First-principles data

| Compound | System | Method | Remark | Isotropic HFCC for lanthanum-139 [MHz] | Lanthanum-139 axial hyperfine parameter b (with A∥ = a + 2b) [MHz] |
|---|---|---|---|---|---|
| baddeleyite (zirconium oxide) | vacancy–lanthanum complex (Vac_O–La_Zr), charge 0, spin 1/2, on the O site with 3 Zr at a mean 2.09 Å, about C1 symmetry, nucleus: La with 7 O at 2.24 to 3.13 Å, part of the defect, 3.38 Å from the atom with the most spin | r2SCAN on HSE06 geometries | hardly checked against measurements for such a metal; the isotropic part lacks core polarization | 358 | 38.9 |